DFT results

When Co₅Ce₂B₂ [R3̄m] is calculated with DFT (r2SCAN), the theoretical density is 9.04 g cm⁻³, the E_hull (compound itself excluded from the hull) is -6 meV per atom, the atomization energy per atom is 5.19 eV/atom and the total DOS at the Fermi energy is 0.53 per eV per atom.
We ran DFT (PBE) on Be₂Li₁₀O₇ [P1̄] and found that its theoretical density is 2.08 g cm⁻³ and its atomization energy per atom is 4.40 eV/atom.
We ran DFT (r2SCAN) on Mn₃ReTi₂ [P6₃/mmc] and found that its theoretical density is 8.71 g cm⁻³, its atomization energy per atom is 4.63 eV/atom and its total DOS at the Fermi energy is 0.829 per eV per atom.
When Pb₂Cs₃F₁₁ [I4/mmm] is calculated with DFT (r2SCAN), the theoretical density is 4.71 g cm⁻³, the E_hull (compound itself excluded from the hull) is 15 meV per atom and the atomization energy per atom is 3.63 eV/atom.